{"formula": "ZnTe", "sg": "F-43m", "case": "(110) surface, 4.4 Å film", "xc": "HSE06@PBE", "CBM depth below vacuum [eV]": 2.8, "lab value": "ZnTe (cubic, F-43m): electron affinity 3.5 eV"}
{"formula": "BiSb3Se2Te4", "sg": "Cm, #8", "case": "2D form, layer count 1", "xc": "RPBE+D3", "CBM depth below vacuum [eV]": 3.9}
{"formula": "cubic SbNa3", "case": "(110) facet, 5.3 Å slab", "xc": "AM05", "CBM depth below vacuum [eV]": 1.8, "lab value": "SbNa3 (hexagonal, P63/mmc): electron affinity 2.5 eV (n-type photocathode)"}
{"formula": "rutile-type ZrO2", "sg": "P42/mnm", "case": "(100) surface, 9.8 Å film", "xc": "DFT (PBEsol)", "CBM depth below vacuum [eV]": 3.6, "lab value": "ZrO2 (phase not stated): electron affinity 2.4 eV"}
{"formula": "CaI2", "sg": "Pnnm, #58", "case": "(001) facet, 11.4 Å slab", "xc": "HSE06@PBE", "CBM depth below vacuum [eV]": 2.0}
{"formula": "Al4GaP3As2", "sg": "R3m, #160", "case": "(11-20) facet, 5.9 Å slab", "xc": "WC", "CBM depth below vacuum [eV]": 5.1}
{"formula": "FeF2", "sg": "P42/mnm, #136", "case": "(001) facet, 5.6 Å slab", "xc": "DFT (PBE)", "remark": "not the ground state", "CBM depth below vacuum [eV]": 4.4}
{"formula": "Si", "case": "(001) facet, 9.6 Å thick hydrogen-passivated film", "xc": "SCAN", "CBM depth below vacuum [eV]": 3.8}
{"formula": "ordered Sc0.6Al0.4N", "sg": "C2/m, #12", "case": "(100) facet, 17.6 Å slab", "xc": "DFT (PBEsol)", "CBM depth below vacuum [eV]": 3.2}
{"formula": "rock-salt MgSe", "sg": "Fm-3m, #225", "case": "(001) facet, 13.6 Å slab", "xc": "PW91", "CBM depth below vacuum [eV]": 3.4}
{"formula": "ZnTiMoO6", "sg": "Cm", "case": "(010) surface, 5.5 Å film", "xc": "DFT (LDA)", "CBM depth below vacuum [eV]": 5.3}
{"formula": "Bi2Sb2Se3Te3", "sg": "Cm", "case": "sheet, 2 layers", "xc": "r2SCAN+rVV10", "remark": "doubtful", "CBM depth below vacuum [eV]": 5.0}
{"formula": "InBP2", "sg": "R3m", "case": "(11-20) surface, 7.4 Å film", "xc": "DFT (PBE)", "CBM depth below vacuum [eV]": 4.4}
{"formula": "HfSSe", "sg": "P3m1, #156", "case": "2D form, 4-layer stack", "xc": "revPBE", "remark": "doubtful", "CBM depth below vacuum [eV]": 5.0}
{"formula": "InGaSb2", "case": "(11-20) film, about 9 Å thick", "xc": "DFT (LDA)", "CBM depth below vacuum [eV]": 3.9}
{"formula": "Ga3Al2P4As", "sg": "Imm2", "case": "(100) surface, 7.9 Å film", "xc": "SCAN", "CBM depth below vacuum [eV]": 4.1}